Compound; System; Functional; Remark; Result
α-cristobalite SiO2(101) surface with 4.9 Cl atoms per nm²; reaction HfCl4 → HfCl3* + Cl* (opening one of the surface's Si-O bonds), A = 1.63 nm², P = 10 Pa; transition-state theory on r²SCAN+rVV10; this method missed its lab check on sticking probabilities; "Arrhenius activation energy of the reaction from the adsorbed state at 250 °C 2.42 eV; log10 of the pre-exponential factor for the reaction from the adsorbed state in s⁻¹ at 250 °C 11.6; lg(k/s⁻¹) for the reaction starting from the adsorbed state, 250 °C -11.8; base-10 logarithm of the reverse rate coefficient in s⁻¹ at 250 °C 7.0; log10 of the site-normalised forward rate (s⁻¹) at 250 °C, reverse step neglected -21.6"
amorphous Si3N4 with 4.3 NH2 and 4.3 NH per nm²; reaction W(CO)6 → W(CO)5* + CO, 1.16 nm² cell, gas at 10 Pa; transition-state theory on r²SCAN+rVV10; "this method missed its lab check on sticking probabilities; its edge-sharing tetrahedra may be unusually reactive; one patch of a glass that a learned potential made; the slab has a lower form; with estimated vibrations"; "Arrhenius activation energy of the reaction from the adsorbed state at 250 °C 1.27 eV; log10 of the pre-exponential factor for the reaction from the adsorbed state in s⁻¹ at 250 °C 12.3; lg(k/s⁻¹) for the reaction starting from the adsorbed state, 250 °C 0.1; base-10 logarithm of the reverse rate coefficient in s⁻¹ at 250 °C 3.3; lg of the reactive collision probability at the surface at 250 °C -12.2"
bare Ru(0001) slab; "reaction Hf(OtBu)4 → C16H35HfO4* + H* (by C-H scission; Hf(OtBu)4 = tetrakis(tert-butoxo)hafnium) at a full inhibitor layer of butanethiol (bound by BuSH → C4H9S* + ½ H2; 5.7 per nm²), less one molecule per cell,, A = 1.57 nm², P = 10 Pa"; transition-state theory on rev-vdW-DF2//r²SCAN+rVV10; "not checked against measurements; with estimated vibrations"; "Arrhenius activation energy of the reaction from the adsorbed state at 250 °C 2.15 eV; lg(k/s⁻¹) for the reaction starting from the adsorbed state, 250 °C -9.3; base-10 logarithm of the reverse rate coefficient in s⁻¹ at 250 °C 9.7; lg of the reactive collision probability at the surface at 250 °C -24.3"
amorphous Al2O3 with 7.2 OH/nm²; "reaction O-H* + MoCl5 → O-MoCl4* + HCl at a full inhibitor layer of bis(dimethylamino)dimethylsilane (bound by SiMe2(NMe2)2 + H* → SiC4H12N* + C2H7N; 1.8 per nm²), less one molecule per cell,, A = 1.11 nm², P = 10 Pa"; transition-state theory on optB88-vdW//r²SCAN+rVV10; "not checked against measurements; one patch of a glass that a learned potential made; the slab has a lower form; with estimated vibrations"; "Arrhenius activation energy of the reaction from the adsorbed state at 400 °C 0.55 eV; lg(k/s⁻¹) for the reaction starting from the adsorbed state, 400 °C 9.1; base-10 logarithm of the reverse rate coefficient in s⁻¹ at 400 °C 8.5; lg of the reactive collision probability at the surface at 400 °C 0.0"
bare W(110) slab; "reaction HfI4 → HfI3* + I* at a full inhibitor layer of butylphosphonic acid (bound by BuPO3H2 → PC4H10O3* + ½ H2; 5.4 per nm²), less one molecule per cell,, A = 1.48 nm², P = 10 Pa"; transition-state theory on optB88-vdW//r²SCAN+rVV10; "not checked against measurements; from a constrained structure, not a true saddle; the inhibitors move aside, over an unknown barrier; the reference layer relaxed to a lower form; the top may be a constrained point on the way into the layer; with estimated vibrations"; "Arrhenius activation energy of the reaction from the adsorbed state at 250 °C 1.68 eV; lg(k/s⁻¹) for the reaction starting from the adsorbed state, 250 °C -4.1; base-10 logarithm of the reverse rate coefficient in s⁻¹ at 250 °C 7.6; log10 of the site-normalised forward rate (s⁻¹) at 250 °C, reverse step neglected -11.6"
amorphous HfO2 with 6.7 OH/nm²; "reaction O-H* + HfCp(NMe2)3 → O-Hf(C5H5)(NMe2)2* + HNMe2 (HfCp(NMe2)3 = (cyclopentadienyl)tris(dimethylamido)hafnium) at a full inhibitor layer of trimethoxy(propyl)silane (bound by Si(nPr)(OMe)3 + H* → SiC5H13O2* + CH4O; 2.5 per nm²), less one molecule per cell,, A = 1.19 nm², P = 10 Pa"; transition-state theory on ωB97M-V//r²SCAN+rVV10; "not checked against measurements; one patch of a glass that a learned potential made; with estimated vibrations"; "Arrhenius activation energy of the reaction from the adsorbed state at 250 °C 1.52 eV; lg(k/s⁻¹) for the reaction starting from the adsorbed state, 250 °C -4.6; base-10 logarithm of the reverse rate coefficient in s⁻¹ at 250 °C 7.9; lg of the reactive collision probability at the surface at 250 °C -13.4"
bare Cu(111) slab; "reaction Ru(tmm)(CO)3 → Ru(tmm)(CO)2* + CO* (Ru(tmm)(CO)3 = tricarbonyl(trimethylenemethane)ruthenium) at a full inhibitor layer of acetylacetone (enol) (bound by Hacac → C5H7O2* + ½ H2; 2.7 per nm²), less one molecule per cell,, A = 1.48 nm², P = 10 Pa"; transition-state theory on optB88-vdW//r²SCAN+rVV10; "not checked against measurements; an unconfirmed saddle; the inhibitors move aside, over an unknown barrier; with estimated vibrations"; "Arrhenius activation energy of the reaction from the adsorbed state at 250 °C 0.58 eV; lg(k/s⁻¹) for the reaction starting from the adsorbed state, 250 °C 7.5; base-10 logarithm of the reverse rate coefficient in s⁻¹ at 250 °C 3.3; log10 of the site-normalised forward rate (s⁻¹) at 250 °C, reverse step neglected 0.0"